DFT (PBE) run on AuCuSn2 (P-6m2, #187) finished: lattice constant a = 4.310 Å, lattice constant c = 10.71 Å, density = 9.596 g/cm³, mean distance to the nearest neighbour = 2.687 Å
PBE+U run on MnFeGaO4 (Imma, #74) finished: net magnetic moment = 0.00 μB/atom; vs measured: MnFeGaO4 (spinel, Fd-3m): saturation moment per atom 0.0786 μB (slowly cooled)